First-principles data

With DFT-r2SCAN, we obtain for a Zn atom (neighbours O at 1.89, 1.91, 1.99 and 2.05 Å; nearest metal Zn at 2.85 Å; 6.27 Å from the defect) at an O vacancy holding one H (charge 0; as H on metal; the missing O was bonded to 1 Ga and 3 Zn; nearest metals Ga at 1.7 Å, Zn at 2.2 Å, Zn at 2.3 Å, Zn at 2.7 Å and Zn at 3.3 Å) in gallium zinc oxide (amorphous, 1 Ga per 5 Zn) (remark: a learned potential made the glass; it may ionize in a larger cell; this form is never the stable one in HSE06) a net s spin on the atom (in its PAW sphere) of 0.003 electrons, a net p spin on the atom (in its PAW sphere) of 0.003 electrons and a net d spin on the atom (in its PAW sphere) of 0.002 electrons. Calculations on a Ga atom (neighbours O at 1.86, 1.87, 2.00 and 2.09 Å; nearest metal Ga at 3.01 Å; 1.81 Å from the defect) with the most spin in its sphere at an O vacancy (charge +1; the missing O was bonded to 3 Ga; nearest metals Ga at 1.8 Å, Ga at 2.0 Å, Ga at 2.2 Å, Ga at 3.1 Å and Zn at 3.1 Å) in a-InGaZnO (In:Ga:Zn = 1:4:1) with DFT-r2SCAN (remark: a learned potential made the glass; it may ionize in a larger cell; this form is never the stable one in HSE06) yield a net s spin on the atom (in its PAW sphere) of 0.117 electrons, a net p spin on the atom (in its PAW sphere) of 0.079 electrons and a net d spin on the atom (in its PAW sphere) of 0.003 electrons. With DFT-r2SCAN, we obtain for an O atom (neighbours Zn at 1.94 Å (which has 3 O), Zn at 1.98 Å (4 O), Zn at 2.01 Å (3 O), Zn at 2.04 Å (5 O); 2.34 Å from the defect) at an O vacancy (charge +1; the missing O was bonded to 1 In, 1 Ga and 2 Zn; nearest metals Zn at 1.6 Å, Ga at 1.9 Å, Zn at 2.3 Å, In at 3.0 Å and Ga at 3.2 Å) in am-InGaZnO<sub>4</sub> (remark: a learned potential made the glass; the structure isn't a minimum in HSE06; this form is never the stable one in HSE06) a net s spin on the atom (in its PAW sphere) of 0.008 electrons and a net p spin on the atom (in its PAW sphere) of 0.043 electrons. With HSE06 on r2SCAN geometries, we obtain for an In atom (neighbours O at 2.09, 2.10, 2.13, 2.15, 2.42 and 2.51 Å; nearest metal Ga at 3.09 Å; 2.32 Å from the defect) at an O vacancy (charge +1; the missing O was bonded to 2 In and 2 Ga; nearest metals In at 2.1 Å, Ga at 2.3 Å, In at 2.3 Å, Ga at 2.4 Å and In at 3.0 Å) in amorphous In-Ga-Zn oxide (In:Ga:Zn = 3:2:1) (remark: a learned potential made the glass; it may ionize in a larger cell; this form is never the stable one in HSE06) a net s spin on the atom (in its PAW sphere) of 0.006 electrons, a net p spin on the atom (in its PAW sphere) of 0.000 electrons and a net d spin on the atom (in its PAW sphere) of 0.000 electrons.